Calculated properties

At the LAK level, TiTaSiGe (Pmmm) (+2% (001) biaxial strain) shows a density of states N(E) averaged over approximately EF ± 0.2 eV of 0.444 states/eV per atom.

According to PET-MAD-S 1.6 (machine-learned potential), TaNbP2 (P-6) has a bulk modulus B0 of 139 GPa.

According to DFT-LDA, InAlO3 (Cm) (remark: doubtful) has a mh* (harmonic average over directions) of 2.922 m_e.

At the DFT (PBEsol) level, HfTiS4 (P21/m) shows an E_f of -1.41 eV/atom.

According to r2SCAN meta-GGA, LuOs3B2 (P6/mmm) (+0.8% biaxial strain in the (10-10) plane) has a density of states N(E) averaged over approximately EF ± 0.2 eV of 0.509 states/eV per atom, a strain energy Es of 2.293 meV atom⁻¹ and an average in-plane stress (σxx + σyy)/2 (tensile > 0) of 3.442 GPa.

At the PET-OMat-S (machine-learned potential) level, Nb3V2N5 (I4/mmm) shows an isotropic shear modulus μ (Hill approximation) of 126.8 GPa, a Hill-averaged Young's modulus of 330.5 GPa, a C11 of 440.6 GPa, a C12 of 271.9 GPa, a C13 of 144.5 GPa and a C33 of 517.6 GPa.

At the MACE-MPA-0 (machine-learned potential) level, cubic bismuth tin oxide (+2% strain applied along the [001] axis) shows a strain energy Es of 3.419 meV atom⁻¹ and a uniaxial stress (tension positive) of 3.927 GPa.

At the DFT-LDA level, AlB3P4 (P-43m) (+3% strain applied along the [111] axis) shows an a of 4.786 angstrom, a ρ_calc of 2.780 g/cm^3, an average nearest-neighbor distance ⟨dNN⟩ of 2.039 angstrom, a min. Al–1NN distance of 2.222 angstrom, a longest Al bond length in the first coordination shell of 2.244 angstrom and a mean transverse normal strain of -0.466 %.